Calculated properties

| Crystal | Space group | Theory | Height by a learned potential above the mixture, or above the other try [meV per atom] | Pressure by a learned potential at DFT's cell [GPa] |
|---|---|---|---|---|
| tetragonal VRb₃NF₅ | I4/m | the learned potential PET-OMATPES (at r2SCAN+U's structures) | 83 | -0.8 |